crystal & symmetry & case & theory & result \\
\hline
Ba2N & R-3m & under biaxial strain of +3% in the (0001) plane, other dimensions fixed & DFT-LDA & density of states N(E) averaged over approximately EF ± 0.2 eV 0.654 states/eV per atom; mean carrier speed at the Fermi energy 2.737 10⁵ m/s \\
ScAg2Al & Fm-3m & - & DFT (PBEsol) & density of states N(E) averaged over approximately EF ± 0.2 eV 0.403 states/eV per atom; mean carrier speed at the Fermi energy 5.835 10⁵ m/s; Voigt–Reuss–Hill shear modulus 32.35 GPa; Hill-averaged Young's modulus 88.19 GPa; elastic tensor component C11 124.2 GPa; elastic tensor component C12 98.91 GPa \\
white tin (Sn) & - & - & DFT-LDA & density of states N(E) averaged over approximately EF ± 0.2 eV 0.476 states/eV per atom; mean carrier speed at the Fermi energy 12.73 10⁵ m/s \\
TiW3 & P4/mmm & - & r2SCAN meta-GGA & density of states N(E) averaged over approximately EF ± 0.2 eV 0.683 states/eV per atom; mean carrier speed at the Fermi energy 5.916 10⁵ m/s; intraband plasma frequency ωp (isotropic average) 6.957 eV; intraband plasma energy for polarisation parallel to the basal plane 7.148 eV; c-axis Drude plasma frequency 6.559 eV; ⟨ρλ⟩ (orientational average) 7.167 10⁻¹⁶ Ω m² \\
LaAl2Ge2 & P-3m1 & +2% [0001] uniaxial strain & DFT (PBEsol) & density of states N(E) averaged over approximately EF ± 0.2 eV 0.376 states/eV per atom; intraband plasma frequency ωp (isotropic average) 4.362 eV; intraband plasma energy for polarisation parallel to the basal plane 5.090 eV; c-axis Drude plasma frequency 2.296 eV; ⟨ρλ⟩ (orientational average) 17.51 10⁻¹⁶ Ω m²; ρ0λ within the basal plane 13.16 10⁻¹⁶ Ω m² \\
ordered Hf0.25Zr0.25Ti0.5N & I-4m2 & - & DFT-LDA & density of states N(E) averaged over approximately EF ± 0.2 eV 0.387 states/eV per atom \\
Cu2Al3 & P-3m1 & -1% biaxial strain in the (0001) plane & DFT (PBEsol) & density of states N(E) averaged over approximately EF ± 0.2 eV 0.238 states/eV per atom; intraband plasma frequency ωp (isotropic average) 6.257 eV; intraband plasma energy for polarisation parallel to the basal plane 6.457 eV; c-axis Drude plasma frequency 5.836 eV; ⟨ρλ⟩ (orientational average) 13.06 10⁻¹⁶ Ω m²; ρ0λ within the basal plane 12.39 10⁻¹⁶ Ω m² \\
Ti2Cd & I4/mmm & biaxially strained by +0.8% in the (001) plane & r2SCAN meta-GGA & density of states N(E) averaged over approximately EF ± 0.2 eV 0.551 states/eV per atom; mean carrier speed at the Fermi energy 2.883 10⁵ m/s; intraband plasma frequency ωp (isotropic average) 3.089 eV; c-axis Drude plasma frequency 2.922 eV; ⟨ρλ⟩ (orientational average) 20.59 10⁻¹⁶ Ω m²; ρ0λ within the basal plane 17.55 10⁻¹⁶ Ω m² \\